DFT results

We ran r²SCAN+rVV10 on hexagonal La$_2$O$_3$(0001) with 7.5 HBr nm⁻² adsorbed on the initially clean surface (lateral cell area of 1.20 nm²) (remark: a rebuilt layer, which a real surface needn't reach) and found that its mean net atomic charge (Bader) before modification, surface La that gains 1 added Br neighbours is 2.08 e, its Q$_{Bader}$ (mean, after modification) of surface La bonded to 1 added Br is 2.14 e, its initial mean bond distance to back-bonded O neighbours, intact bonds, for surface La that takes up 1 added Br is 2.466 Å and its final mean length of surviving La–O back bonds at surface La coordinated by 1 added Br is 2.471 Å.
We ran r²SCAN+rVV10 on a restructured amorphous Si$_3$N$_4$ surface with F and NH, at a HF coverage of 6.9 nm⁻² (lateral cell area of 1.16 nm²) (remark: a rebuilt layer, which a real surface needn't reach; one patch of a glass that a learned potential made) and found that its mean net atomic charge (Bader) before modification, surface N that gains 1 added H neighbours is -2.31 e, its Q$_{Bader}$ (mean, after modification) of surface N bonded to 1 added H is -1.87 e, its initial mean bond distance to back-bonded Si neighbours, intact bonds, for surface N that takes up 1 added H is 1.745 Å and its final mean length of surviving N–Si back bonds at surface N coordinated by 1 added H is 1.706 Å.